Compound	System	Functional	Remark	Result
adsorbed BF3 on a hydroxylated rutile SnO2(110) slab with 4.7 terminal OH and 4.7 bridging OH per square nanometre	molecularly adsorbed at 0.78 per nm²	r²SCAN+rVV10	a bond of the surface opens	E_def(surface) 0.79 eV; adsorbate deformation energy 1.73 eV; interaction energy of adsorbate and substrate frozen in their adsorbed geometries -3.85 eV; non-local van der Waals contribution to the adsorption energy -0.23 eV; change in vibrational zero-point energy (ZPE) due to adsorption 0.03 eV; highest harmonic vibrational frequency of the adsorbate 1189 cm^-1
(di-sec-butylamino)silane adsorbed on bare Cu(111)	coverage 1.14 per nm², intact	r²SCAN+rVV10	-	E_def(surface) 0.06 eV; adsorbate deformation energy 1.30 eV; interaction energy of adsorbate and substrate frozen in their adsorbed geometries -2.72 eV; non-local van der Waals contribution to the adsorption energy -0.86 eV